Computed values

Within r2SCAN, orthorhombic Hf₃NbB₄ [#38] is found to have a nearest neighbours (B–B) of 1.87 Å, a nearest neighbours (Nb–B) of 2.45 Å and a nearest neighbours (Hf–B) of 2.49 Å.
orthorhombic La₂ZnIn₃ [#25] was studied in r2SCAN, where its nearest neighbours (Zn–In) equals 2.71 Å, its nearest neighbours (In–In) equals 2.87 Å, its nearest neighbours (La–In) equals 3.34 Å and its nearest neighbours (La–Zn) equals 3.39 Å.
Within r2SCAN+rVV10, monoclinic Tl₃CmBr₆ [#14] is found to have a nearest neighbours (Cm–Br) of 2.85 Å and a nearest neighbours (Tl–Br) of 3.22 Å.
monoclinic C₁₀H₆Br₄Cl₂CuN₂ [#15] was studied in r2SCAN+rVV10, where its nearest neighbours (C–H) equals 1.08 Å, its nearest neighbours (C–N) equals 1.33 Å, its nearest neighbours (C–C) equals 1.38 Å, its nearest neighbours (C–Br) equals 1.88 Å, its nearest neighbours (Cu–N) equals 2.00 Å and its nearest neighbours (Cu–Cl) equals 2.25 Å.
tetragonal La₄ScPd₁₅ [#123] was studied in r2SCAN, where its nearest neighbours (Pd–Pd) equals 2.79 Å, its nearest neighbours (Sc–Pd) equals 2.79 Å and its nearest neighbours (La–Pd) equals 2.95 Å.
monoclinic Cu₂ZnSe₃ [#9] was studied in r2SCAN, where its nearest neighbours (Cu–Se) equals 2.36 Å and its nearest neighbours (Zn–Se) equals 2.43 Å.
Within r2SCAN, tetragonal Y₂ScMgN [#123] is found to have a nearest neighbours (Sc–N) of 2.20 Å, a nearest neighbours (Y–N) of 2.48 Å and a nearest neighbours (Y–Mg) of 3.31 Å.
Within r2SCAN, hexagonal Y₃In [#194] is found to have a nearest neighbours (Y–Y) of 3.36 Å and a nearest neighbours (Y–In) of 3.42 Å.
Within r2SCAN, monoclinic NbNi₄P₁₆ [#15] is found to have a nearest neighbours (P–P) of 2.20 Å, a nearest neighbours (Ni–P) of 2.22 Å and a nearest neighbours (Nb–P) of 2.53 Å.
Within r2SCAN, trigonal Cs₃YTa₂O₈ [#164] is found to have a nearest neighbours (Ta–O) of 1.80 Å, a nearest neighbours (Y–O) of 2.28 Å and a nearest neighbours (Cs–O) of 2.83 Å.
Ca2GeN2 [Cmce] was studied in r2SCAN, where its nearest neighbours (Ge–N) equals 1.85 Å and its nearest neighbours (Ca–N) equals 2.39 Å.
Within r2SCAN, Ca5(PO4)3Br [P63/m] is found to have a nearest neighbours (P–O) of 1.53 Å, a nearest neighbours (Ca–O) of 2.27 Å and a nearest neighbours (Ca–Br) of 3.06 Å.
tetragonal C₁₀H₄Cl₄O₂ [#88] was studied in r2SCAN+rVV10, where its nearest neighbours (H–O) equals 0.99 Å, its nearest neighbours (C–H) equals 1.07 Å, its nearest neighbours (C–C) equals 1.20 Å, its nearest neighbours (C–O) equals 1.42 Å and its nearest neighbours (C–Cl) equals 1.71 Å.
Within r2SCAN, rhombohedral Ta₂V₃Al [#166] is found to have a nearest neighbours (V–V) of 2.45 Å, a nearest neighbours (V–Al) of 2.59 Å and a nearest neighbours (Ta–Al) of 2.88 Å.
rhombohedral NaLi₃(NO₃)₄ [#155] was studied in r2SCAN, where its nearest neighbours (N–O) equals 1.25 Å, its nearest neighbours (Li–O) equals 2.05 Å and its nearest neighbours (Na–O) equals 2.41 Å.
Ti2CoCu [P4/mmm] was studied in r2SCAN, where its nearest neighbours (Ti–Co) equals 2.62 Å and its nearest neighbours (Ti–Cu) equals 2.62 Å.
Within r2SCAN, CaSc2Au4Al [R-3m] is found to have a nearest neighbours (Au–Al) of 2.63 Å, a nearest neighbours (Sc–Au) of 2.79 Å and a nearest neighbours (Ca–Au) of 3.10 Å.
Y3Au4Ga4 [Immm] was studied in r2SCAN, where its nearest neighbours (Au–Ga) equals 2.53 Å and its nearest neighbours (Y–Au) equals 3.12 Å.
C16H9ClF3N3O2 [Pc] was studied in r2SCAN+rVV10, where its nearest neighbours (C–C) equals 1.38 Å and its nearest neighbours (C–Cl) equals 1.73 Å.
monoclinic La₈RuRh₂Pd [#10] was studied in r2SCAN, where its nearest neighbours (La–Ru) equals 2.80 Å, its nearest neighbours (La–Rh) equals 2.83 Å and its nearest neighbours (La–Pd) equals 2.94 Å.
orthorhombic Sc₇Co₂S₂ [#44] was studied in r2SCAN, where its nearest neighbours (Sc–Co) equals 2.51 Å and its nearest neighbours (Sc–S) equals 2.67 Å.
Within r2SCAN, monoclinic Ag₆Al₅ [#8] is found to have a nearest neighbours (Ag–Al) of 2.71 Å.
trigonal BaBe₂CdH₈ [#164] was studied in r2SCAN, where its nearest neighbours (Be–H) equals 1.43 Å, its nearest neighbours (Cd–H) equals 1.98 Å and its nearest neighbours (Ba–H) equals 2.72 Å.
tetragonal ZrTaSi₂As₂ [#99] was studied in r2SCAN, where its nearest neighbours (Si–Si) equals 2.51 Å, its nearest neighbours (Ta–Si) equals 2.69 Å, its nearest neighbours (Ta–As) equals 2.71 Å and its nearest neighbours (Zr–As) equals 2.74 Å.